DFT results

Within PBEsol+D3(BJ), GaAl2P3 (space group No. 44) (uniaxial [100] strain of -2%) is found to have a calculated band gap of 1.29 eV.